Formula, Symmetry, System, Functional, Result
tetragonal europium(III) oxybromide, "P4/nmm, #129", "interstitial bromine (Br_{i}) diffusion, path: the easiest", r²SCAN+rVV10 on a learned potential's paths, migration barrier 0.01 eV
monoclinic Al2Ag2SeS3, "C2, #5", "V_{S}× center, site 4c at 0.25 0.27 0.7, S-rich", DFT-r2SCAN, formation enthalpy 3.09 eV